DFT results

compound, system, functional, remark, E_diss at 0 K [eV]
gas-phase dissociation CF3CF=CH2⁻ → CF3 + CH2=CF⁻, "parent molecule: 2,3,3,3-tetrafluoropropene", ωB97M-V//ωB97X-D3(BJ), not checked against measurements; the ion is at best metastable, 2.68
gas-phase dissociation RuMe(CO)2⁺ → Ru(CO)2 + CH3⁺, -, ωB97M-V//ωB97X-D3(BJ), not checked against measurements, 4.90
gas-phase dissociation SiH2(NHtBu)⁺ → SiH2 + NHtBu⁺ (rearranged), -, ωB97M-V//ωB97X-D3(BJ), not checked against measurements, 1.92
the gas-phase dissociation CFBrI⁻ → CFBr⁻ + I, -, ωB97M-V//ωB97X-D3(BJ), not checked against measurements, 2.32
gas-phase dissociation VMe2⁺ (rearranged) → VMe + CH3⁺, -, ωB97M-V//ωB97X-D3(BJ), not checked against measurements, 5.75
gas-phase dissociation c-C4F7⁺ → c-C4F6 + F⁺, parent molecule: heptafluorocyclobutyl radical, ωB97M-V//ωB97X-D3(BJ), not checked against measurements, 9.66
Br⁻ + WBr₃ dissociation channel of isolated WBr₄⁻, -, ωB97M-V//ωB97X-D3(BJ), not checked against measurements, 2.38
gas-phase dissociation Mg(OAc)2⁺ (rearranged) → Mg(OAc)⁺ + OAc, -, ωB97M-V//ωB97X-D3(BJ), not checked against measurements, 2.36
the gas-phase dissociation SiFI2⁺ → SiI2 + F⁺, -, ωB97M-V//ωB97X-D3(BJ), not checked against measurements, 14.51
the gas-phase dissociation SeCl(NEtMe)⁺ → Se(NEtMe) + Cl⁺, -, ωB97M-V//ωB97X-D3(BJ), not checked against measurements; the ion is at best metastable, 7.50
gas-phase dissociation Sb(SiMe3)3⁺ → Sb(SiMe3)2 + SiMe3⁺, -, ωB97M-V//ωB97X-D3(BJ), not checked against measurements, 2.20
gas-phase dissociation PCl2(NHMe)⁺ → PCl2 + NHMe⁺ (rearranged), -, ωB97M-V//ωB97X-D3(BJ), not checked against measurements, 0.44
gas-phase dissociation GeCl2(NEtMe)⁻ → GeCl(NEtMe)⁻ + Cl, -, ωB97M-V//ωB97X-D3(BJ), not checked against measurements, 4.49
gas-phase dissociation Zr(NMe2)2⁺ → Zr(NMe2) + NMe2⁺, -, ωB97M-V//ωB97X-D3(BJ), "not checked against measurements; a ground state's spin is unsure; the ion is taken intact, though it has a lower isomer", 7.09
the gas-phase dissociation TaF5(SMe2)⁺ (in loosely held pieces) → TaF5 + Me2S⁺, -, ωB97M-V//ωB97X-D3(BJ), not checked against measurements, 0.34
gas-phase fragmentation of AsI₃⁺ to I⁺ and neutral AsI₂, -, ωB97M-V//ωB97X-D3(BJ), not checked against measurements, 3.12
gas-phase dissociation V(NMe2)3⁻ → V(NMe2)2⁻ + NMe2, -, ωB97M-V//ωB97X-D3(BJ), not checked against measurements; a ground state's spin is unsure, 3.37
the gas-phase dissociation SiF(NMe2)2⁻ → SiF(NMe2) + NMe2⁻, -, ωB97M-V//ωB97X-D3(BJ), not checked against measurements, 2.69
the gas-phase dissociation SbO2⁺ → SbO⁺ + O, -, ωB97M-V//ωB97X-D3(BJ), not checked against measurements; a ground state's spin is unsure, 1.11
F⁻ + SnO dissociation channel of isolated SnOF⁻, -, ωB97M-V//ωB97X-D3(BJ), not checked against measurements, 2.75
gas-phase dissociation InBr3(OMe2)⁻ (in loosely held pieces) → InBr3⁻ + Me2O, -, ωB97M-V//ωB97X-D3(BJ), not checked against measurements, 0.21
gas-phase dissociation MoCp2H2⁺ → MoCpH2⁺ (rearranged) + Cp, -, ωB97M-V//ωB97X-D3(BJ), not checked against measurements, 5.38
gas-phase dissociation Mn(EtCp)2⁺ → Mn(EtCp) + EtCp⁺, -, ωB97M-V//ωB97X-D3(BJ), not checked against measurements; far from the other functionals; a ground state's spin is unsure, 5.05
I⁻ + SiI₃ dissociation channel of isolated SiI₄⁻, -, ωB97M-V//ωB97X-D3(BJ), not checked against measurements, 1.65
gas-phase dissociation AlCl2(OiPr)⁻ → AlCl2 + OiPr⁻, -, ωB97M-V//ωB97X-D3(BJ), not checked against measurements, 4.03
gas-phase dissociation ZrMeF⁺ → ZrF + CH3⁺, -, ωB97M-V//ωB97X-D3(BJ), not checked against measurements; a ground state's spin is unsure, 6.05
gas-phase cleavage of SbCl₂(SH)⁺ into SbCl₂ and SH with charge retention on SH, -, ωB97M-V//ωB97X-D3(BJ), not checked against measurements, 3.32
gas-phase dissociation WO(OMe)2⁺ → W(OMe)2 + O⁺, -, ωB97M-V//ωB97X-D3(BJ), not checked against measurements; a ground state's spin is unsure, 13.68
"CHF₂I⁻(g, loosely bound complex) → CF₂I(g) + H⁻(g)", -, ωB97M-V//ωB97X-D3(BJ), not checked against measurements, 4.56
gas-phase dissociation AlMe2(OEt)⁻ → AlMe(OEt) + CH3⁻, -, ωB97M-V//ωB97X-D3(BJ), not checked against measurements; the ion is at best metastable, 3.38
gas-phase dissociation Sn(OAc)⁻ (rearranged) → Sn⁻ + OAc, -, ωB97M-V//ωB97X-D3(BJ), not checked against measurements, 3.75
gas-phase dissociation GaMe(iPr)⁺ → Ga(iPr)⁺ + CH3, -, ωB97M-V//ωB97X-D3(BJ), not checked against measurements, 2.70